Simulation summary

Q: What does rev-vdW-DF2//r2SCAN+rVV10 give for the reaction N-[C4H8O]* + Hf(OtBu)4 → N-Hf(OtBu)3* + [C4H8O]OtBu* (Hf(OtBu)4 = tetrakis(tert-butoxo)hafnium) at a full inhibitor layer of butanal (bound by butanal → C4H8O*; 0.9 per nm²) on amorphous Si3N4 with 4.3 NH2 and 4.3 NH per nm² (1.16 nm² cell) (remark: not checked against measurements; a higher saddle may lie on the way; an unconfirmed saddle; crowded by its periodic images; its edge-sharing tetrahedra may be unusually reactive; one patch of a glass that a learned potential made; the slab has a lower form)?
A: The activation energy from the adsorbed state is 2.66 eV.

Task: estimate the HSE06-D3(BJ)//r2SCAN+rVV10 result for the ligand transfer F* + SiHCl(CH3)2 → Cl* + SiHF(CH3)2, which hands Cl to a top Sn atom (originally bonded to 6 F) on (001) facet of SnF4 (1.65 nm² cell) (remark: r2SCAN+rVV10 missed its lab check on barriers; a higher saddle may lie on the way).
Answer: activation barrier relative to the adsorbed state 0.69 eV, ETS − E_separated reactants 0.41 eV and ETS − E_products(ads) 1.61 eV

Task: estimate the rev-vdW-DF2//r2SCAN+rVV10 result for the etch step (*Ge)2(*GeBr)GeBr + HBr(g) → (*Ge)(*GeBr)GeBr2 + *GeH (HBr breaking the Ge-Ge back bond) on Ge(100)-(2×1), with one Br on each dimer atom (1.28 nm² cell) (remark: r2SCAN+rVV10 missed its lab check on barriers; a higher saddle may lie on the way; a lower path may exist).
Answer: activation barrier relative to the adsorbed reactants 1.55 eV, energy of the transition state with respect to the infinitely separated reactants 1.35 eV, backward barrier 0.95 eV and overall Ea (max. rise from any state to a later state) 1.55 eV

Q: What does HSE06-D3(BJ)//r2SCAN+rVV10 give for the etch step (*Si)(*SiF)SiF2 + HF(g) → (*SiF)SiF3 + *SiH (HF breaking the Si-Si back bond; once the site has reacted with 1 F2) on Si(110), with one F on each top Si atom (1.25 nm² cell) (remark: r2SCAN+rVV10 missed its lab check on barriers)?
A: The activation barrier relative to the adsorbed reactants is 1.34 eV, the energy of the transition state with respect to the infinitely separated reactants is 1.12 eV and the backward barrier is 2.96 eV.

Task: estimate the rev-vdW-DF2//r2SCAN+rVV10 result for the reaction PhCOOH → C7H5O2* + H* (by O-H scission, opening one of the surface's Si-O bonds; PhCOOH = benzoic acid) on methylated amorphous SiO2 (a model of SiOCH), with 2.8 Si-CH3 and 1.4 OH per nm² (1.45 nm² cell) (remark: r2SCAN+rVV10 missed its lab check on barriers; one patch of a glass that a learned potential made; the slab may have a lower form).
Answer: activation energy from the adsorbed state 1.60 eV and energy of the transition state with respect to the separated reactants 0.79 eV

Q: What does RPBE//r2SCAN+rVV10 give for the etch step (*Ge)2(*SiH)GeH + HF(g) + H2O(g) → (*Ge)2(*SiH)GeF + H2(g) + H2O(g) (HF replacing H, with H2O as the proton's relay) on Si0.5Ge0.5(100)-(2×1), with one H on each dimer atom (1.22 nm² cell) (remark: r2SCAN+rVV10 missed its lab check on barriers; one random arrangement of the alloy)?
A: The activation barrier relative to the adsorbed state is 1.24 eV, the ETS − E_separated reactants is 1.28 eV, the ETS − E_products(ads) is 1.58 eV and the overall energy barrier, desorption included (largest energy rise from any state to any later state) is 1.28 eV.

Task: estimate the HSE06-D3(BJ)//r2SCAN+rVV10 result for the reaction BH3(g) → BH2* + H* (dissociative adsorption) at the two atoms of one dimer (bare Si and bare Si) on clean Si(001)-2×1, with one Ga atom in the nearest like top site that isn't bonded to the site (2.36 nm² cell) (remark: r2SCAN+rVV10 missed its lab check on barriers).
Answer: activation barrier relative to the adsorbed state 0.08 eV, ETS − E(separated reactants) -2.07 eV and reverse activation barrier Ea(rev) 0.02 eV

Q: What does RPBE//r2SCAN+rVV10 give for the reaction Cl* + H* → HCl (ligand's removal by adsorbed hydrogen; following HCl → Cl* + H*) on pristine Mo(110) surface (1.12 nm² cell) (remark: not checked against measurements; no saddle was found)?
A: The activation barrier is 2.19 eV.

Q: What does optB88-vdW//r2SCAN+rVV10 give for the reaction O-H* + Hf(OtBu)4 → O-Hf(OtBu)3* + tBuOH (Hf(OtBu)4 = tetrakis(tert-butoxo)hafnium) at a full inhibitor layer of trimethoxy(propyl)silane (bound by Si(nPr)(OMe)3 + H* → SiC5H13O2* + CH4O; 2.5 per nm²) on amorphous HfO2 surface bearing 6.7 OH groups per nm² (1.19 nm² cell) (remark: not checked against measurements; crowded by its periodic images; from a constrained structure, not a true saddle; one patch of a glass that a learned potential made)?
A: The activation energy from the adsorbed state is 4.62 eV.

Task: estimate the optB88-vdW//r2SCAN+rVV10 result for the reaction GaMe3 → GaMe2* + Me* (GaMe3 = trimethylgallium) on amorphous Al2O3 surface bearing 7.2 OH groups per nm² (1.11 nm² cell) (remark: r2SCAN+rVV10 missed its lab check on barriers; includes a surface proton's move; one patch of a glass that a learned potential made; other bonds change too; the slab has a lower form).
Answer: activation energy from the adsorbed state 1.62 eV

Q: What does HSE06-D3(BJ)//r2SCAN+rVV10 give for the reaction Si-H* + SiMe3(NMe2) → Si-NMe2* + SiHMe3 (SiMe3(NMe2) = (dimethylamino)trimethylsilane) on H-terminated 4H-SiC(0001) (one H per surface Si atom) (0.98 nm² cell) (remark: r2SCAN+rVV10 missed its lab check on barriers; on the hexagonally stacked one of this polytype's two terraces)?
A: The activation energy from the adsorbed state is 3.21 eV and the energy of the transition state with respect to the separated reactants is 2.65 eV.

Task: estimate the ωB97M-V//r2SCAN+rVV10 result for the reaction O-H* + AlMe3 → O-AlMe2* + CH4 (first ligand exchange) on amorphous Ta2O5 with 4.7 OH groups per square nanometer (1.27 nm² cell) (remark: r2SCAN+rVV10 missed its lab check on barriers; one patch of a glass that a learned potential made).
Answer: activation barrier relative to the adsorbed state 0.43 eV, ETS − E(separated reactants) -1.30 eV and barrier for the back reaction of the adsorbed products 1.76 eV

Task: estimate the RPBE//r2SCAN+rVV10 result for the reaction C2H5* → H* + C2H4(g) (β-hydride elimination; the group's β H atom goes to a surface Ga atom that is two bonds from its site) at two bonded surface atoms (Ga-C2H5 and N-H) on otherwise clean GaN(10-10) (1.32 nm² cell) (remark: not checked against measurements).
Answer: activation barrier 1.54 eV, barrier for the back reaction of the adsorbed products 0.12 eV and overall activation energy, largest rise from any state to a later one, with desorption included 1.60 eV

Task: estimate the r2SCAN+rVV10 result for the reaction RuCp2 → Ru(C5H5)* + C5H5* (dissociative adsorption) on Pt(111), with a quarter layer of O in fcc hollows (2×2) (1.07 nm² cell) (remark: this method missed its lab check on barriers; a lower path may exist; its electronic state is in doubt).
Answer: activation barrier relative to the adsorbed state 0.55 eV, ETS − E(separated reactants) -0.36 eV, reverse activation barrier Ea(rev) 0.39 eV and energetic span of the reaction path (largest rise from any state to a later one) 0.55 eV

Task: estimate the r2SCAN+rVV10 result for the etch step *ReF2 + *F → ReF3(g) (the Re is an adatom, and takes F from the terrace) on Re(0001) with 1.0 F per nm² on its terrace (1.05 nm² cell) (remark: not checked against measurements).
Answer: activation barrier 0.67 eV and ETS − E_products(ads) 0.62 eV

Q: What does RPBE//r2SCAN+rVV10 give for the etch step *RuOF + *F → RuOF2(g) (the Ru is an adatom, and takes F from the terrace) on Ru(0001) with 1.0 F/nm² on the terrace (1.01 nm² cell) (remark: not checked against measurements; its electronic state is in doubt)?
A: The activation barrier is 0.49 eV.

Task: estimate the RPBE//r2SCAN+rVV10 result for the reaction RuCp2 → Ru(C5H5)* + C5H5* (dissociative adsorption) on pristine Cu(111) surface (0.88 nm² cell) (remark: r2SCAN+rVV10 missed its lab check on barriers; a higher saddle may lie on the way; the saddle covers only a later part of the step; the saddle covers only part of the step).
Answer: activation barrier relative to the adsorbed state 2.23 eV, ETS − E(separated reactants) 2.68 eV, barrier for the back reaction out of an intermediate 0.84 eV and energetic span of the reaction path (largest rise from any state to a later one) 2.68 eV

Q: What does rev-vdW-DF2 on r2SCAN+rVV10 geometries give for the reaction Si-OH + NH3 → Si-NH2 + H2O of one molecule with one Si-OH bond in amorphous Si36O75H6 cell representing SiO2 with one OH per six silicon atoms (at one 1.61 Å bond picked for a low transition state, with the attacked Si bonded to 4 O, and the leaving O to 1 H and 1 Si at an angle of 125° to the bond) (remark: barely checked against measurements; the glass is a bond-switching model; other bonds change too; probably about 0.2 eV too low, to judge by coupled cluster on molecules; includes the molecule's move from another atom, where it may react more easily)?
A: The barrier to reaction from the molecule's energetically most favourable state beside the bond is 1.08 eV.